Y₂Zr₃Ru₂ (C2/c), (311) surface / DFT-r2SCAN / surface energy γ: 1.35 J/m²
BeGaAsTe (Pmn2₁), (010) surface / r2SCAN+rVV10 / surface energy γ: 0.53 J/m²
RbTiF₅ (Imma), (110) surface, alternative slab cut / DFT-r2SCAN / surface energy γ: 0.23 J/m²
ordered SbBr₂.₅Cl₀.₅ (P1), (101̄) surface / r2SCAN+rVV10 / surface energy γ: 0.11 J/m²